DFT results

ωB97M-V//ωB97X-D3(BJ) gives the gas-phase dissociation tBu⁻ → CMe2⁻ + CH3 (parent molecule: tert-butyl radical) (remark: not checked against measurements; the ion is at best metastable) a dissociation energy (T = 0 K) of 3.61 eV.
ωB97M-V//ωB97X-D3(BJ) gives the gas-phase dissociation RhCp(CO)(OH2)⁺ → RhCp(CO)⁺ + H2O (remark: not checked against measurements) a dissociation energy (T = 0 K) of 1.26 eV.